Calculated properties

CuS7SiY3 in #173 was studied in DD-r2SCANH, where its calculated max. energy gap near E_F equals 2.988 eV and its calculated electronic gap between occupied and empty levels equals 2.988 eV.
A (100)-oriented surface of Ni5Pd7 in #12 (16.3 Å film) was studied in SOGGA, where its work function Φ equals 5.00 eV.
B2Ni5Zr in #71 was studied in LDA, where its electronic DOS in a window of about ±0.2 eV centered on the Fermi energy equals 0.434 states/eV per atom.
Within SevenNet-0 (machine-learned potential), Au5CuSn6 in #162 is found to have an enthalpy of formation of -0.16 eV per atom.